Calculated properties

We ran hybrid DFT (HSE06) on S incorporated on the O sublattice (site 4 of 4) in BaH₂O₇Br₂ (C2/c) (on 1 of 14 sublattice sites) and found that its substitution energy is 1.98 eV.

We ran DFT (r2SCAN) on Ir incorporated on the Mg sublattice in LiNbO3-type MgTiO₃ (on 1 of 8 sublattice sites) and found that its substitution energy is 7.07 eV.

When S substituting for O in AuO (I41/a) (1 in 16) is calculated with DFT (PBEsol), the substitution energy is 0.07 eV.

When Hg incorporated on the Al sublattice in Ga₃AlPAs₃ (Pmm2) (on 1 of 4 sublattice sites) is calculated with BEEF-vdW (remark: doubtful: it includes the strain energy of another functional's geometry), the substitution energy is 2.28 eV.

We ran r²SCAN+rVV10 on Mn incorporated on the Ti sublattice in TiRhAs (Pnma) (on 1 of 8 sublattice sites) (remark: doubtful: it includes the strain energy of another functional's geometry) and found that its substitution energy is 1.68 eV.

When Hf incorporated on the La sublattice (site 1 of 2) in La₆PtSe₅ (C2/m) (on 1 of 18 sublattice sites) is calculated with DFT (r2SCAN), the substitution energy is 2.66 eV.

We ran r²SCAN+rVV10 on Cd substituting for Mg in Mg2In9Ga (P4/mmm) (1 in 4) and found that its substitution energy is 0.39 eV.

When Zn incorporated on the Al sublattice (site 2 of 2) in D022 VAl₃ (I4/mmm) (on 1 of 27 sublattice sites) is calculated with mBEEF (remark: doubtful: it includes the strain energy of another functional's geometry), the substitution energy is 0.35 eV.

We ran DFT-LDA on W incorporated on the Ti sublattice (site 1 of 3) in Ti₄Ni₃ (R-3) (on 1 of 16 sublattice sites) (remark: doubtful: it includes the strain energy of another functional's geometry) and found that its substitution energy is -0.30 eV.

We ran hybrid DFT (HSE06) on Ni incorporated on the Cu sublattice in Ag₃Cu₂ (I4/mmm) (on 1 of 10 sublattice sites) (remark: doubtful: it includes the strain energy of another functional's geometry) and found that its substitution energy is 0.42 eV.

When Ga incorporated on the Al sublattice (next to 4 Al and 8 Pt) in Pt₄CuAl₃ (C2/m) (on 1 of 12 sublattice sites) is calculated with BEEF-vdW, the substitution energy is 1.00 eV.

We ran SevenNet-0 (machine-learned potential) on As substituting for Ge (4-fold site) in Y2Pd4GaGe3 (C222) (1 in 9) and found that its substitution energy is 0.12 eV.